Simulation summary

Calculations on an isolated sheet of RhInBr6 (space group C2) (2-layer slab) with optB86b-vdW yield an ionisation energy of 6.57 eV.

With r²SCAN+D3(BJ), we obtain for a sheet of TeSe2 (space group R-3m) (1 layer) an ionisation energy of 5.72 eV.

With DFT (r2SCAN), we obtain for Al2Ga3P2Sb3 (11-20) (space group R3m) (film 6.2 angstroms in thickness) an ionisation energy of 5.24 eV.

Calculations on an isolated sheet of Mo3W2S2Se8 with mTASK yield an ionisation energy of 5.31 eV.

Calculations on Ga4GeSb2Te (100) (space group I-42m) (film 9.0 angstroms in thickness) with DFT (r2SCAN) yield an ionisation energy of 4.43 eV.

Calculations on an isolated sheet of PtSnTiSe6 (space group P312) (4-layer slab) with rVV10 yield an ionisation energy of 5.84 eV.

With DFT-PBEsol, we obtain for the (11-20) surface of GaAlNP (space group P3m1) (5.2 Å film) an ionisation energy of 5.43 eV.

Calculations on the (010) surface of Ga2NP (space group Cm) (7.0 Å film) with hybrid DFT (HSE06) yield an ionisation energy of 5.40 eV.

With DFT-PBEsol, we obtain for rubidium silicofluoride (110) (space group Fm-3m) (film 8.9 angstroms in thickness) an ionisation energy of 8.11 eV.

Calculations on CaSr4O5 (110) (space group I4/m) (film 22.6 angstroms in thickness) with DFT-PBEsol yield an ionisation energy of 3.46 eV.

With N12, we obtain for an isolated sheet of ScSbSe2Te (space group Cm) (1-layer slab) (remark: doubtful) an ionisation energy of 4.51 eV.

With BEEF-vdW, we obtain for H substituting for F in a sheet of UO2F2 (1 in 14) an ionisation energy of 9.32 eV.

Calculations on a film with its surfaces parallel to the (11-20) planes of ZnKP (≈8 Å thick, K → Cs substitution at the outermost K sites) with hybrid DFT (HSE06) yield an ionisation energy of 3.40 eV.

Calculations on In2AsBi (110) (space group I-42d) (film 4.6 angstroms in thickness) with DFT-PBEsol yield an ionisation energy of 4.74 eV.

With DFT (LDA), we obtain for Zn3SSe2 (010) (space group Cc) (film 11.8 angstroms in thickness) an ionisation energy of 6.00 eV.

With r²SCAN+D3(BJ), we obtain for an isolated sheet of AlInS3 (space group Cmc21) (2-layer slab) an ionisation energy of 7.16 eV.

Calculations on Cu2Y2O5 (010) (space group C2/m) (film 3.9 angstroms in thickness) with MS-B86bl yield an ionisation energy of 4.36 eV.

With TM, we obtain for CuAsO4 (100) (space group I41md) (film 9.5 angstroms in thickness) an ionisation energy of 7.33 eV.

With DFT (r2SCAN), we obtain for AlGa5N3Sb3 (010) (space group Cm) (film 16.7 angstroms in thickness) an ionisation energy of 4.88 eV.

Calculations on an isolated sheet of In2Si2TeS5 with PBEsol+D3(BJ) (remark: doubtful) yield an ionisation energy of 6.14 eV.

Calculations on an isolated sheet of Sn2ZrS2Se4 (space group C2/m) (1-layer slab) with DFT (LDA) yield an ionisation energy of 6.07 eV.

With DFT (r2SCAN), we obtain for an isolated sheet of IrSF (remark: doubtful) an ionisation energy of 5.97 eV.

Calculations on an isolated sheet of BiSbSe2Te (space group R3m) (1-layer slab) with r²SCAN+D3(BJ) yield an ionisation energy of 5.79 eV.

With DFT-PBEsol, we obtain for the (11-20) surface of In3AlAs2Sb2 (space group P3m1) (6.6 Å film) an ionisation energy of 5.03 eV.

Calculations on an isolated sheet of ZnSn4MgO6 with vdW-DF2 (remark: doubtful) yield an ionisation energy of 5.39 eV.

Calculations on B-ditantalum pentoxide (001) (space group C2/c) (film 5.4 angstroms in thickness) with hybrid DFT (HSE06) yield an ionisation energy of 8.53 eV.

Calculations on the (11-20) surface of KCuTe (space group P-6m2) (11.0 Å film) with HISS yield an ionisation energy of 4.71 eV.

Calculations on the (10-10) surface of In2AlAs3 (space group P63mc) (10.9 Å film) with DFT-PBEsol yield an ionisation energy of 4.93 eV.

Calculations on SnZnCu2SeTe3 (010) (space group Cm) (film 12.7 angstroms in thickness) with DFT (LDA) yield an ionisation energy of 4.88 eV.

Calculations on AlInO3 (100) (space group Pnma) (film 7.9 angstroms in thickness) with HISS+SOC yield an ionisation energy of 8.30 eV.

With DFT-PBEsol, we obtain for NbSr2N3 (001) (space group C2/c) (film 6.2 angstroms in thickness) an ionisation energy of 3.88 eV.

Calculations on the (001) surface of ZrTiO4 (space group P21) (5.1 Å film) with DFT (r2SCAN) yield an ionisation energy of 4.86 eV.